DFT results

crystal, system, functional, remark, Drude effective mass in the c direction of the dopant-free host with the same number of electrons in rigid bands [m₀], "conductivity effective mass perpendicular to c (pristine host, rigid-band model, same electron density) [m₀]"
Zn2SnO4 (P4122) with 12.5% Sb substitution for Sn (1.5×10²¹ cm⁻³), "neutral dopants in a periodic supercell, undoped r2SCAN lattice parameters, without SOC", TASK on r2SCAN geometries, the same calculation in HSE06 missed its lab check, 0.482, 0.489
Zn2SnO4 (P4122) with 12.5% In substitution for Zn (3.1×10²¹ cm⁻³), "charge-neutral periodic doping, site bonded to 4 oxygen atoms, cell fixed to the undoped r2SCAN lattice, dopant site symmetry 2, no spin-orbit interaction", r2SCAN meta-GGA, "the same calculation in HSE06 missed its lab check; another form is close in energy, and other methods may prefer it", 0.580, 0.596
ZnO (P63mc) with H on 1.39% of the O sites (5.9×10²⁰ cm⁻³), "periodic array of neutral dopants, at the undoped r2SCAN lattice, no spin-orbit coupling", LAK on r2SCAN geometries, the same calculation in HSE06 missed its lab check, 0.389, 0.403
ZnO (P63mc) with Ti on 6.25% of the Zn sites (2.6×10²¹ cm⁻³), "periodic array of neutral dopants, at the undoped r2SCAN lattice, site symmetry m, no spin-orbit coupling", r2SCAN meta-GGA, "the same calculation in HSE06 missed its lab check; another form is close in energy, and other methods may prefer it", 0.570, 0.592
silicon-doped GaAlAs2 (P-4m2) with [Si_Al] = 1.4×10²¹ cm⁻³ (12.5% of that sublattice), "ordered alloy, periodic dopants in charge state q = 0, undoped lattice parameters from r2SCAN, w/o SOC", LAK on r2SCAN geometries, the same calculation in HSE06 missed its lab check, 0.424, 0.369
"wz-CdS (P6_3mc) with In substituting on 6.25% of the Cd sites, 1.2×10²¹ cm⁻³", "periodically arranged neutral impurities, cell dimensions from r2SCAN+rVV10 for the undoped crystal, no spin-orbit interaction", HSE06 on r2SCAN geometries, this method missed its lab check, 0.460, 0.493
R3m InGaZnO4 with Zr substituted for 4% of the Zn atoms (4.9×10²⁰ cm⁻³), "crystalline, Ga and Zn in distinct layers, ordered neutral dopants, lattice constants fixed at pristine r2SCAN values, SOC neglected", r2SCAN meta-GGA, the same calculation in HSE06 missed its lab check, 0.424, 0.411
tantalum-doped R3m InGaZnO4 with a dopant concentration of 1.4×10²¹ cm⁻³ (11.1% of the gallium sites), "layered Ga/Zn ordering, periodically repeated neutral impurities of Cs symmetry, r2SCAN lattice of the pure host crystal, spin-orbit coupling not included", HSE06 on r2SCAN geometries, "this method missed its lab check; another form is close in energy, and other methods may prefer it", 1.05, 0.514
yttrium-doped R3m InGaZnO4 with a dopant concentration of 1.4×10²¹ cm⁻³ (11.1% of the zinc sites), "crystalline, Ga and Zn in distinct layers, ordered neutral dopants, lattice constants fixed at pristine r2SCAN values, SOC neglected", HSE06 on r2SCAN geometries, this method missed its lab check, 0.534, 0.424